First-principles data

formula & space group & system & method & Curie-Weiss temperature by the fit to orders [K] & magnon bandwidth by the fit to orders [meV] & spin-wave stiffness by the fit to orders [meV Å²] \\
\hline
Co$_{2}$CrLiO$_{4}$ & P2/m & transition: Curie & r²SCAN+U fit to orders & 204 & 78 & 78 \\